First-principles data

According to r2SCAN+rVV10, In$_{2}$O$_{3}$ (0001) (corundum structure) with an Au (001) overlayer has a film–substrate separation of 2.17 Å.
According to r2SCAN with hybrid band edges, a-Al$_{0.9}$Nd$_{0.1}$O$_{1.09}$N$_{0.27}$/SiGe (remark: a learned potential made the glass; this method failed its lab check; 4f levels left out) has a ΔE$_{c}$ (Al$_{0.9}$Nd$_{0.1}$O$_{1.09}$N$_{0.27}$ relative to SiGe) of 2.13 eV and a ΔE$_{v}$ (barrier for holes) of 2.737 eV.